HSE06 run on alpha-Al2O3 [R-3c], O vacancy next to a N substitutional on O, N↑ − N↓ equivalent to 1 μB at q = 0 and 0 μB at q = -1 (remark: such values missed their lab check) finished: relaxation energy (charge 0, from the geometry of charge -1) = 1.66 eV, Huang Rhys factor (charge 0, from the geometry of charge -1) = 28, effective phonon energy (charge 0, along the 0/-1 configuration coordinate) = 52 meV, relaxation energy (charge -1, from the geometry of charge 0) = 1.59 eV, Huang Rhys factor (charge -1, from the geometry of charge 0) = 27, effective phonon energy (charge -1, along the 0/-1 configuration coordinate) = 51 meV